r2SCAN+rVV10 run on hydroxylated α-cristobalite SiO₂(101) with 4.9 single silanols per nm², reaction O-SiMe2(NMe2)* + H2O → O-SiMe2(OH)* + HNMe2 (co-reactant's ligand exchange; following O-H* + SiMe2(NMe2)2 → O-SiMe2(NMe2)* + HNMe2; the grafted Si is bonded to one O of the surface), 1.63 nm² cell (remark: not checked against measurements) finished: pre-reaction adsorption energy, negative when bound = -0.76 eV, ΔE_rxn from the separated reactants to the separated products = -0.19 eV, reaction energy from separated reactants to separated products, best site found = -0.47 eV, energy of the adsorbed products relative to the separated reactants, before desorption = -0.46 eV, ΔE_des of the gaseous product = 0.27 eV
RPBE on r2SCAN geometries run on a vacancy of Ta in amorphous Ta4N5, mean over sites (remark: not checked against measurements; a learned potential made the glass; sites were chosen for an easy hop of the host's atom) finished: vacancy migration barrier via a neighboring Ta atom = 0.95 eV
RPA@PBEsol//r2SCAN+rVV10 run on HF on bare silicon(111), (2×2) with adatoms and rest atoms, coverage 0.65 per nm², intact (remark: not checked against measurements; at best metastable, as a reacted form is lower in r2SCAN+rVV10) finished: adsorption energy (negative if bound) = -0.24 eV
ωB97M-V/C-PCM//B3LYP-D4 run on aqueous-phase reaction between S(O)₂(OH)(OOH) and Si₂H₆ forming H₂SO₄ and SiH₃(OSiH₃), undissociated molecules at 1 mol/L in pure water, no explicit solvent (remark: checked against only a few measurements) finished: free-energy change ΔG from reactants to products at 25 °C = -526.2 kJ/mol
r2SCAN+rVV10 run on a free-standing (100) film of 6 cation layers cut from polar orthorhombic (Pca21) HfO2, polar axis c, with 1 NH3 taken up on each face per 25 Å² cell (remark: not checked against measurements) finished: relative polar displacement (film center/bulk, along P_bulk) = 91 %, in-plane polar displacement of cations relative to anions at the film centre (magnitude) = 0.263 angstrom, magnitude of the out-of-plane cation off-centering relative to the anions at the slab center = 0.002 angstrom
HSE06-D3(BJ)//r2SCAN+rVV10 run on a-Ta₂O₅ with an OH site density of 4.7 sites/nm², reaction Ru(EtCp)2 → Ru(EtCp)* + EtCp* (Ru(EtCp)2 = bis(ethylcyclopentadienyl)ruthenium), 1.27 nm² cell (remark: not checked against measurements; one patch of a glass that a learned potential made; the slab has a lower form) finished: reaction energy from the separated reactants to the adsorbed products = 1.12 eV
HSE run on MgO, Re substitutional on Mg (Re_Mg), with the pure elements as reservoirs (remark: a hybrid suits this metal reservoir poorly; not checked against measurements) finished: formation energy with the Fermi level at midgap = 5.59 eV, ground-state defect charge for E_F − E_V = E_g/2 = 2 e, ΔE_f(q = +4) with the Fermi energy at the VBM = -2.38 eV, ΔE_f(q = +3) with the Fermi energy at the VBM = -2.05 eV, ΔE_f(q = +2) with the Fermi energy at the VBM = -0.95 eV, ΔE_f(q = +1) with the Fermi energy at the VBM = 2.66 eV
HSE06 on r2SCAN+rVV10 geometries run on polar orthorhombic (Pca21) Hf₀.₅Zr₀.₅O₂ with Be on 6.25% of the cation sites and compensating vacancies on 3.12% of the O sites, stress-free, one quasi-random Hf15Zr15Be2O62 cell, uniform polarization reversal through the tetragonal structure (remark: not checked against measurements; the tetragonal structure is distorted; the reversed state isn't stable) finished: energy barrier to attain the tetragonal phase = 23.8 meV per formula unit
r²SCAN run on amorphous In-Ga-Zn oxide (In:Ga:Zn = 2:1:3), O atom (neighbours Zn at 1.90 Å (which has 4 O), Zn at 1.99 Å (5 O), In at 2.18 Å (5 O), Ga at 2.19 Å (5 O)), defect-free, quenched sample 2 (remark: not checked against measurements; a learned potential made the glass) finished: initial-state O 1s core-level binding energy shift relative to the O average in the defect-free film = -0.53 eV
HSE06 on r2SCAN geometries run on InGaZnO4 (R3m) with Hf on 25% of the In sites (3.1×10²¹ cm⁻³), crystal with Ga and Zn in separate layers, periodic array of neutral dopants, at the undoped r2SCAN lattice, no spin-orbit coupling (remark: not checked against measurements) finished: electron Fermi energy (E_F − E_c) from the unperturbed host band structure at the same carrier concentration = 2.006 eV, DOS at the Fermi level in the rigid-band approximation (undoped host, same electron density) = 3.2e+21 per eV per cm³
HISS + transition-state theory with r2SCAN prefactors run on oxygen vacancy in amorphous mixed In–Zn oxide, metal ratio In:Zn = 1:1, 162-atom sample no. 6 (remark: a learned potential made the glass; not checked against measurements) finished: activation energy for defect diffusion (charge +2, 100–400 °C) = 1.18 eV, log10 of the diffusion prefactor in cm²/s (charge +2, 100 to 400 °C) = -2.1
r2SCAN-D4//ωB97X-D3(BJ) run on gas-phase dissociative electron attachment e⁻ + SbCl2(OEt) → SbCl(OEt) + Cl⁻ (remark: not checked against measurements) finished: reaction threshold energy from thermochemistry at 0 K = 0.01 eV
r2SCAN+rVV10 run on a free-standing (110) film of 8 cation layers cut from monoclinic (P21/c) Hf0.5Zr0.5O2, Hf and Zr in alternate planes, with 1 H2O taken up on each face per 38 Å² cell (remark: not checked against measurements; sensitive to the arrangement of H) finished: mean bond length of oxygen with 3 cation neighbours on the face of higher vacuum level E_vac = 2.10 angstrom, average Bader charge of 3-fold cation-coordinated oxygen at the higher-vacuum-level surface = -1.30 e, mean bond distance of OH attached to 1 cation on the side with the higher vacuum level = 2.06 angstrom, average net Bader charge of OH with 1 cation neighbor at the higher-vacuum-level surface = -0.68 e, mean bond distance of OH bridging 2 cations on the side with the higher vacuum level = 2.12 angstrom, average Bader charge of OH bonded to 2 cations on the surface with the higher vacuum level = -0.67 e
r2SCAN+rVV10 run on polar orthorhombic (Pca21) HfO2 with Al on 6.25% of the cation sites and compensating vacancies on 1.56% of the O sites, (111) film at +1% biaxial strain, one quasi-random Hf30Al2O63 cell, uniform polarization reversal through the tetragonal structure (remark: the tetragonal structure is distorted) finished: mean anion displacement relative to the cations = 0.459 angstrom, mean effective charge of an anion over its switching displacement = -1.93 e
r²SCAN run on wurtzite-structure Al₀.₇₅Sc₀.₂₅N with 50% of its cation sites occupied by Ga, stress-free, one quasi-random Ga24Sc12Al12N48 cell (remark: the same calculation in r2SCAN+rVV10 missed its lab check) finished: square of the thickness-mode electromechanical coupling factor k_t = 8.1 %
r2SCAN-D4//ωB97X-D3(BJ) run on gas-phase dissociative ionization e⁻ + Si(NH2)(NMe2)3 → Si(NMe2)3⁺ + NH2 + 2 e⁻ (remark: not checked against measurements) finished: reaction threshold energy from thermochemistry at 0 K = 9.41 eV
RPBE//rev-vdW-DF2 run on CH₃CH₂OH(a) → CH₃CHOH(a) + H(a) on the Rh(111) surface with a preadsorbed chlorine density of 6.0 atoms/nm², 1.01 nm² cell finished: E_a from the adsorbed reactant = 1.14 eV, reverse activation barrier from the separately adsorbed products = 0.44 eV, transition-state destabilization relative to the clean surface, both energies referenced to the gas (positive = less stable) = 0.36 eV
PBE0-D3(BJ) on r2SCAN+rVV10 geometries run on a-Al₂SiO₅, reaction Si-O + H2O → Si-OH + H-O of one molecule with one Si-O bond, at one 1.66 Å bond picked as typical, with the attacked Si bonded to 4 O, and the leaving O to 1 Si and 2 Al at angles of 106° and 116° to the bond (remark: the same calculation in r2SCAN+rVV10 missed its lab check on reaction energies; a learned potential made the glass; other bonds change too; the search is unsure in glasses with a metal; the attacked bond doesn't fully break) finished: reaction energy ΔE referenced to the isolated molecule and the bare glass, negative if favorable = 0.93 eV
PBEsol on r2SCAN geometries run on Si3N4, recoiling N atom, β-Si3N4 structure, off the threefold axes, bonded to 3 Si, 182-atom cell at 0 K, kicked about 3° off [11-20], 60° from pointing at a bonded neighbour, on a line that passes 1.4 Å from the N atom 2.5 Å ahead, one trajectory after a recoil of 24.8 eV (remark: not checked against measurements) finished: maximum potential energy along the trajectory relative to the perfect crystal = 18.08 eV
PBEsol on r2SCAN+rVV10 geometries run on layered Ruddlesden-Popper perovskite Sr₅Ti₄O₁₃, (001) film clamped to the lattice of SrVO3, space group Ccce, the ideal Ruddlesden-Popper cell's axes a ≤ b (remark: this method missed its lab check) finished: high-frequency dielectric constant along a = 5.92, high-frequency relative permittivity ε_∞ in the b direction = 5.92, cc component of the high-frequency dielectric tensor ε_∞ = 5.60
r²SCAN run on amorphous InGaZnO₄ quenched at 270 K/ps, Ga atom (neighbours O at 1.83, 1.84, 1.85 and 1.87 Å; nearest metal Zn at 3.01 Å; 2.47 Å from the defect) at interstitial H (charge +1; as a hydroxyl; nearest metals Ga at 2.5 Å, In at 2.7 Å, Zn at 3.0 Å, In at 3.2 Å and Ga at 3.6 Å) (remark: not checked against measurements; a learned potential made the glass; without the cell's charged background, about 0.2 eV higher per unit of positive charge; with the core hole its sign may differ) finished: initial-state Ga 1s core-level binding energy shift relative to the Ga average in the defect-free film = 0.24 eV, initial-state ΔBE(Ga 1s) vs. the same atom without the defect = 0.68 eV
HSE run on bixbyite Y₂O₃, interstitial K atom (Kᵢ) (remark: the carriers may be the host's own; a lower state may be missing; the host's gap may be too narrow; this method missed its lab check) finished: trap level E_t − E_v (+1/0) = 4.78 eV, donor ionization energy (+1/0) = 0.87 eV
ωB97M-V/SMD//B3LYP-D4 run on aqueous Ge-Ge bond oxidation with H₂O₂ as the oxidant in the GeH(GeH₃)(SiH₃)-GeH₃ cluster used to model SiGe, 3 further explicit waters, etchant at 1 mol/L, one-step oxidation (remark: this method missed its lab check; probably too high, as this functional overestimates saddles with a long O-O bond) finished: electronic energy of the transition state relative to the separated reactants (2 Ge-O bonds form, Ge-Ge breaks, O-O breaks and H transfer) = 131.3 kJ/mol
r2SCAN+rVV10 run on polar orthorhombic (Pca21) ZrO₂ with La on 6.25% of the cation sites and compensating vacancies on 1.56% of the O sites, (111) film at 0% biaxial strain, one quasi-random Zr30La2O63 cell finished: average transverse effective charge Z*_T of La = 4.31 e, average transverse effective charge Z*_T of Zr = 5.35 e, average transverse effective charge Z*_T of O = -2.68 e